{"compound": "Pd diffusion along the coincidence interface of Ir(111) with Ti-terminated TiN(111)", "system": "matched at 16:13 surface cells, rotated by 13.9°, TiN strained by 0.8% and 0.8%", "method": "PBEsol", "remark": "the same calculation in r2SCAN missed its lab check; an idealized interface; metastable, as the host can rebuild around the defect", "energy of the Pd–vacancy pair on the Ir lattice sites above the Pd ground-state configuration there [eV]": 1.50}